At the r2SCAN+rVV10 shifted to the HSE06 gap level, tetragonal Gd2O2IBr [P4mm] shows an ordinary refractive index at 589 nm of 2.15 and a refractive index at 589 nm for light polarized along c of 2.05.
According to r2SCAN+rVV10 shifted to the HSE06 gap, monoclinic CaNa2I2Br2 [C2/m] has a refractive index along the b axis at 589 nm of 1.84, a principal refractive index at 589 nm (12° from a) of 1.84 and a n(589 nm) at 36° from c of 1.90.
According to r2SCAN+rVV10 shifted to the HSE06 gap, monoclinic PbPtO4 (lead platinum oxide) [C2/m] has a RI (589 nm, ⊥ bc plane) of 2.44, a refractive index along the b axis at 589 nm of 3.14 and a refractive index at 589 nm for light polarized along c of 3.43.
At the r2SCAN+rVV10 shifted to the HSE06 gap level, monoclinic MgBrCl [P21/m] shows a refractive index at 589 nm for light polarized along c of 1.79, a refractive index along the a axis at 589 nm of 1.81 and a refractive index along the b axis at 589 nm of 1.81.